Computed values

triclinic Bi4O5F2 (#2) by r²SCAN -> first-neighbor distance r(Bi–O) 2.08 Å, first-neighbor distance r(Bi–F) 2.28 Å
hexagonal TaFeGa (#189) by r²SCAN -> first-neighbor distance r(Fe–Ga) 2.49 Å, first-neighbor distance r(Ta–Fe) 2.66 Å
triclinic Na3V5Se10 (#1) by r²SCAN -> first-neighbor distance r(V–Se) 2.43 Å, first-neighbor distance r(Na–Se) 2.89 Å
W5Mo7 (P2/m) by r²SCAN -> minimum Mo–Mo interatomic distance 2.73 Å, first-neighbor distance r(W–Mo) 2.73 Å, minimum W–W interatomic distance 2.74 Å
monoclinic C2H6N2O (#14) by r²SCAN+rVV10 -> first-neighbor distance r(H–N) 1.01 Å, first-neighbor distance r(C–H) 1.09 Å, first-neighbor distance r(C–O) 1.25 Å
C14H16O2Pd (C2221) by r²SCAN+rVV10 -> first-neighbor distance r(H–C) 1.09 Å, first-neighbor distance r(C–O) 1.25 Å, first-neighbor distance r(Pd–C) 2.20 Å
orthorhombic Zr3NiAs2 (#62) by r²SCAN -> first-neighbor distance r(Ni–As) 2.32 Å, first-neighbor distance r(Zr–Ni) 2.70 Å, first-neighbor distance r(Zr–As) 2.75 Å
Ba4TiIrO8 (Cmmm) by r²SCAN -> first-neighbor distance r(Ti–O) 1.98 Å, first-neighbor distance r(Ir–O) 2.02 Å, first-neighbor distance r(Ba–O) 2.71 Å
tetragonal Y3Ru2Ga (#123) by r²SCAN -> first-neighbor distance r(Y–Ru) 2.92 Å, first-neighbor distance r(Y–Ga) 3.09 Å
Mg5PdAg2 (Pbam) by r²SCAN -> first-neighbor distance r(Mg–Pd) 2.68 Å, first-neighbor distance r(Mg–Ag) 2.85 Å
trigonal Nb4Sn2CN (#164) by r²SCAN -> first-neighbor distance r(Nb–N) 2.18 Å, first-neighbor distance r(Nb–C) 2.20 Å, first-neighbor distance r(Nb–Sn) 2.97 Å
monoclinic Zr2Pt2Ga (#15) by r²SCAN -> first-neighbor distance r(Pt–Ga) 2.61 Å, first-neighbor distance r(Zr–Pt) 2.78 Å
tetragonal TaCuAu4 (#123) by r²SCAN -> first-neighbor distance r(Cu–Au) 2.67 Å, first-neighbor distance r(Ta–Au) 2.85 Å
CaCuCrS3 (P21/m) by r²SCAN -> first-neighbor distance r(Cu–S) 2.27 Å, first-neighbor distance r(Cr–S) 2.41 Å, first-neighbor distance r(Ca–S) 2.86 Å
orthorhombic GaCr2Ti2S8 (#44) by r²SCAN -> first-neighbor distance r(Ga–S) 2.29 Å, first-neighbor distance r(Ti–S) 2.31 Å, first-neighbor distance r(Cr–S) 2.38 Å
monoclinic C14H8N2O4 (#7) by r²SCAN+rVV10 -> first-neighbor distance r(C–H) 1.08 Å, first-neighbor distance r(C–O) 1.21 Å, first-neighbor distance r(O–N) 1.23 Å, minimum C–C interatomic distance 1.38 Å, first-neighbor distance r(C–N) 1.41 Å